Calculated properties

short-circuited RuAl(110)/ZrO2(001)/RuAl(110) capacitor with a ferroelectric Pca2_1 film, 8 cation planes thick, CsCl-type RuAl strained to fit the film, abrupt single-domain model, polarization counted from cubic fluorite, polarized from bottom to top, with one O moved from the film's outermost layer into the electrode at the bottom interface, one per 80 Å², neutral cell | r²SCAN+rVV10 (remark: not checked against measurements) | distance from the moved O to the nearest Al (after relaxation): 1.81 Å